Computed values

- PrCu4Al (Cmmm): r2SCAN crystal density 7.36 g/cc, formation energy ΔE_cp relative to the most competing phases -6 meV per atom, N(E_F) 0.48 per eV per atom
- Sr3Ge6O9N4 (P3): r2SCAN crystal density 4.66 g/cc, formation energy ΔE_cp relative to the most competing phases 43 meV per atom, cohesive energy per atom 5.06 eV atom⁻¹
- niobium nickel germanide (Nb4NiGe) (P4/mcc): r2SCAN+rVV10 crystal density 8.59 g/cc, formation energy ΔE_cp relative to the most competing phases 37 meV per atom, cohesive energy per atom 6.32 eV atom⁻¹, N(E_F) 0.89 per eV per atom
- cadmium indium telluride (Cd5In2Te8) (I-4m2): r2SCAN crystal density 5.62 g/cc, formation energy ΔE_cp relative to the most competing phases 8 meV per atom, cohesive energy per atom 2.42 eV atom⁻¹
- silicon disulfide (SiS2) (P42/mnm): r2SCAN crystal density 2.87 g/cc, formation energy ΔE_cp relative to the most competing phases 386 meV per atom, cohesive energy per atom 3.90 eV atom⁻¹; vs expt.: SiS2 (Ibam): density = 2020 kg/m³, or 2.02 g/cm³ (298 K), cohesive energy = 4.21 eV per atom (heats of formation)
- lanthanum aluminum germanide (LaAlGe) (I41md): r2SCAN crystal density 5.60 g/cc, formation energy ΔE_cp relative to the most competing phases -64 meV per atom, N(E_F) 0.12 per eV per atom
- IrBi2 intermetallic (P21/c): r2SCAN crystal density 13.48 g/cc, formation energy ΔE_cp relative to the most competing phases -2 meV per atom, cohesive energy per atom 3.95 eV atom⁻¹, N(E_F) 0.08 per eV per atom
- barium copper zinc fluoride (BaCuZnF7) (P21/c): r2SCAN+U crystal density 5.16 g/cc, formation energy ΔE_cp relative to the most competing phases -18 meV per atom
- iron aluminum oxide (FeAlO3) (R-3): r2SCAN crystal density 4.64 g/cc, formation energy ΔE_cp relative to the most competing phases 60 meV per atom, cohesive energy per atom 5.79 eV atom⁻¹
- dysprosium chloride (DyCl3) (C2/m): r2SCAN crystal density 3.49 g/cc, formation energy ΔE_cp relative to the most competing phases -795 meV per atom; vs expt.: density = 3.67 g/cm³ (273 K)
- cadmium zinc sulfide (Cd4ZnS5) (Cmc21): r2SCAN+rVV10 crystal density 4.72 g/cc, formation energy ΔE_cp relative to the most competing phases 4 meV per atom, cohesive energy per atom 3.06 eV atom⁻¹
- Al2AsP (P-4m2): r2SCAN+rVV10 crystal density 3.09 g/cc, formation energy ΔE_cp relative to the most competing phases 6 meV per atom, cohesive energy per atom 4.19 eV atom⁻¹
- MnFe (Pm-3m): r2SCAN crystal density 7.26 g/cc, formation energy ΔE_cp relative to the most competing phases 133 meV per atom, cohesive energy per atom 3.81 eV atom⁻¹, N(E_F) 0.52 per eV per atom
- lithium tin sulfide (Li2SnS3) (Cc): r2SCAN+rVV10 crystal density 2.90 g/cc, formation energy ΔE_cp relative to the most competing phases 16 meV per atom, cohesive energy per atom 3.71 eV atom⁻¹; vs expt.: Li2SnS3 (monoclinic, C2/c): density = 3.507 g/cm³ (X-ray density)
- SrMg2Cu9 intermetallic (P63/mmc): r2SCAN crystal density 6.63 g/cc, formation energy ΔE_cp relative to the most competing phases 3 meV per atom, cohesive energy per atom 3.44 eV atom⁻¹, N(E_F) 0.36 per eV per atom
- RbBS2 (R-3c): r2SCAN crystal density 2.42 g/cc, formation energy ΔE_cp relative to the most competing phases -44 meV per atom, cohesive energy per atom 4.22 eV atom⁻¹
- nickel platinum fluoride (NiPtF6) (R-3): r2SCAN crystal density 6.42 g/cc, formation energy ΔE_cp relative to the most competing phases -86 meV per atom, cohesive energy per atom 3.78 eV atom⁻¹; vs expt.: density = 6.35 g/cm³ (LiSbF6 type, powder)
- barium praseodymium vanadium oxide (Ba2PrV3O11) (P21/c): r2SCAN+U crystal density 4.66 g/cc, formation energy ΔE_cp relative to the most competing phases 7 meV per atom
- Sc3Te2Se2 (C2/m): r2SCAN crystal density 5.10 g/cc, formation energy ΔE_cp relative to the most competing phases 19 meV per atom, N(E_F) 0.33 per eV per atom
- hafnium zirconium nitride (HfZr2N4) (Pnma): r2SCAN crystal density 8.25 g/cc, formation energy ΔE_cp relative to the most competing phases 78 meV per atom, cohesive energy per atom 7.02 eV atom⁻¹
- Mg2MnFe3 intermetallic (P63/mmc): r2SCAN crystal density 5.09 g/cc, formation energy ΔE_cp relative to the most competing phases 155 meV per atom, cohesive energy per atom 3.29 eV atom⁻¹, N(E_F) 0.45 per eV per atom
- Hf2Ni3 intermetallic (I4/mmm): r2SCAN+rVV10 crystal density 12.20 g/cc, formation energy ΔE_cp relative to the most competing phases 78 meV per atom, cohesive energy per atom 6.05 eV atom⁻¹, N(E_F) 0.48 per eV per atom
- Ba4Bi2O (I4mm): r2SCAN+rVV10 crystal density 6.28 g/cc, formation energy ΔE_cp relative to the most competing phases -60 meV per atom, cohesive energy per atom 4.12 eV atom⁻¹
- GaAlAsP (R3m): r2SCAN crystal density 3.90 g/cc, formation energy ΔE_cp relative to the most competing phases 32 meV per atom, cohesive energy per atom 3.74 eV atom⁻¹
- scandium silver oxide (Sc3AgO) (P4/mbm), spin-restricted: r2SCAN crystal density 5.09 g/cc, cohesive energy per atom 4.99 eV atom⁻¹, N(E_F) 0.658 per eV per atom
- NbRh2 intermetallic (Cmmm): r2SCAN crystal density 11.08 g/cc, formation energy ΔE_cp relative to the most competing phases -13 meV per atom, cohesive energy per atom 6.32 eV atom⁻¹, N(E_F) 0.57 per eV per atom
- BaPtZn2 intermetallic (Cmcm): r2SCAN crystal density 8.22 g/cc, formation energy ΔE_cp relative to the most competing phases -2 meV per atom, cohesive energy per atom 3.26 eV atom⁻¹, N(E_F) 0.44 per eV per atom
- sodium niobium telluride (NaNb2Te4) (P3m1): r2SCAN+rVV10 crystal density 6.28 g/cc, formation energy ΔE_cp relative to the most competing phases 51 meV per atom, cohesive energy per atom 4.16 eV atom⁻¹, N(E_F) 0.59 per eV per atom
- CaPtZn2 intermetallic (Cmcm): r2SCAN crystal density 8.07 g/cc, formation energy ΔE_cp relative to the most competing phases 26 meV per atom, cohesive energy per atom 3.33 eV atom⁻¹, N(E_F) 0.49 per eV per atom
- NiAs-type PtPb: r2SCAN crystal density 14.97 g/cc, formation energy ΔE_cp relative to the most competing phases -60 meV per atom, cohesive energy per atom 4.56 eV atom⁻¹, N(E_F) 0.48 per eV per atom
- barium lanthanum palladium oxide (BaLa2PdO5) (P4/mbm): r2SCAN crystal density 7.10 g/cc, formation energy ΔE_cp relative to the most competing phases -30 meV per atom, cohesive energy per atom 6.02 eV atom⁻¹
- α-trititanium pentoxide: r2SCAN crystal density 4.02 g/cc, formation energy ΔE_cp relative to the most competing phases 5 meV per atom, N(E_F) 0.33 per eV per atom; vs expt.: Ti3O5 (high-temperature monoclinic (anosovite-like), C2/m): density = 4.11 g/cm³ (298 K, X-ray density, metastable at room temperature)